{"formula": "YSeO3F", "sg": "P21/m, monoclinic", "xc": "G0W0+BSE", "binding energy of the lowest Q = 0 exciton [eV]": 1.579, "energy of the lowest optically active exciton [eV]": 5.160, "589 nm refractive index with excitonic contributions included": 1.756}
{"formula": "intermetallic Y6Co4NiPd", "sg": "I4/mmm, tetragonal", "case": "-1.2% [100] uniaxial strain", "xc": "HISS", "calculated band gap Eg [eV]": 0.0}
{"formula": "PbCdSSe", "sg": "C2/m", "xc": "PBEsol", "lowest optical phonon frequency at Γ (imaginary shown as negative) [cm-1]": 49.97}
{"formula": "CdZnS2", "sg": "R3m", "case": "+3% shear strain between [0001] and [11-20]", "xc": "HISS", "calculated lowest direct bandgap [eV]": 2.905, "strain energy per atom [meV atom⁻¹]": 1.353, "stress in shear [GPa]": 0.650}
{"formula": "Tl3NbO4", "sg": "Imm2", "xc": "MACE-MPA-0 (machine-learned potential)", "V/N [Å³ per atom]": 24}
{"formula": "AlB2-type BaGa2", "sg": "P6/mmm", "xc": "PBEsol", "DOS within ~0.2 eV of EF [states/eV per atom]": 0.671, "average electron speed at the Fermi level [10⁵ m/s]": 3.006}
{"formula": "vanadium molybdenum silicide (VMoSi4)", "sg": "C2/m, monoclinic", "xc": "HSE06", "V/N [Å³ per atom]": 13}
{"formula": "AlNaCs2Br3F3", "sg": "Fmm2, orthorhombic", "xc": "r²SCAN", "V/N [Å³ per atom]": 28}
{"formula": "B2Al2PAs3", "sg": "Cm, monoclinic", "xc": "N12-SX", "calculated band gap Eg [eV]": 1.2}
{"formula": "intermetallic MgY4Zn2Al", "sg": "R-3m, rhombohedral", "xc": "PBEsol", "DOS within ~0.2 eV of EF [states/eV per atom]": 1.009, "GH [GPa]": 31.18, "Young's modulus E in the Hill approximation [GPa]": 79.57, "elastic modulus C11 [GPa]": 114.4, "elastic modulus C12 [GPa]": 38.87, "elastic modulus C13 [GPa]": 24.88}
{"formula": "chalcopyrite CuBS2", "case": "+1% equibiaxial strain in (110)", "xc": "PET-OMat-S (machine-learned potential)", "V/N [Å³ per atom]": 14}
{"formula": "Sc4P3S", "sg": "Cmmm, orthorhombic", "xc": "MACE-MPA-0 (machine-learned potential)", "compression modulus [GPa]": 94}
{"formula": "ordered Zr0.5Ti0.5S2", "sg": "Imma, orthorhombic", "xc": "vdW-DF2", "formation enthalpy [eV per atom]": -1.6}
{"formula": "intermetallic Pd7Al", "sg": "Fm-3m, cubic", "xc": "GFN1-xTB (tight binding)", "polycrystalline P-wave velocity [km/s]": 4.027, "transverse sound velocity vt of the polycrystalline aggregate [km/s]": 1.421, "Debye temperature ΘD from the average sound velocity [K]": 193.2}
{"formula": "Mg2CdZnO4", "sg": "P-4m2", "case": "-0.5% uniaxial strain along [001]", "xc": "r²SCAN", "V/N [Å³ per atom]": 13}
{"formula": "GaAlP2", "sg": "I-42d", "xc": "LDA", "V/N [Å³ per atom]": 20}